First-principles data

PBE predicts that the (11-20) face of CoFe (space group P-6m2) (7.4 Å thin film) (remark: doubtful) has a density of states within about 0.2 eV of the Fermi energy of 2.627 states/eV per atom.